Computed values

GW (G0W0@HSE06) predicts that tetragonal Al5PAs4 in I-4 has a calculated min. direct gap of 2.755 eV.
HISS predicts that tetragonal MgIn2Se4 in I-42m (+0.8% biaxial strain parallel to (110)) has a calculated min. direct gap of 2.392 eV, a strain energy Es of 0.811 meV per atom and an average in-plane stress (σxx + σyy)/2 (tensile > 0) of 0.570 GPa.
LDA predicts that tetragonal Cs2HgGeSe4 in I-42m (under uniaxial strain of -3.6% in the [110] direction, other dimensions fixed) has a calculated min. direct gap of 1.559 eV.
r²SCAN predicts that orthorhombic B5NAs4 in Imm2 has a calculated min. direct gap of 0.776 eV.